Simulation summary

We ran PBEsol+D3(BJ) on monoclinic ZnBe2PbSe4 (space group Pm) (remark: doubtful: it includes the strain energy of another functional's geometry) and found that its enthalpy of formation is -0.45 eV atom⁻¹. We ran revTPSS on monoclinic Ni2B (space group C2/m) (remark: doubtful: it includes the strain energy of another functional's geometry) and found that its enthalpy of formation is -0.32 eV atom⁻¹. In the lab, Ni2B (tetragonal, I4/mcm) shows a formation enthalpy of -63.8 kJ/mol, or -0.22 eV/atom (298 K). When rhombohedral AgAu (space group R-3m) is calculated with RPA@r²SCAN, the enthalpy of formation is -0.05 eV atom⁻¹. Experiment gives Ag0.5Au0.5 (alloy, Fm-3m) a formation enthalpy of -0.95 kcal/mol (solid solution). When trigonal Mn2CaO8 (space group P-3m1) is calculated with rVV10, the enthalpy of formation is -1.78 eV atom⁻¹. When tetragonal PbCaTe2 (space group P4/mmm) is calculated with r2SCAN, the enthalpy of formation is -1.21 eV atom⁻¹. When Ge4Si (space group I4/mmm) is calculated with HSE06, the enthalpy of formation is 0.46 eV atom⁻¹. When orthorhombic Al2PSb (space group Pmc2_1) is calculated with LDA (remark: doubtful: it includes the strain energy of another functional's geometry), the enthalpy of formation is -0.33 eV atom⁻¹. We ran PBEsol on triclinic AlSb3Nb4O16 (space group P1) (remark: doubtful: the cell isn't fully relaxed) and found that its enthalpy of formation is -2.27 eV atom⁻¹.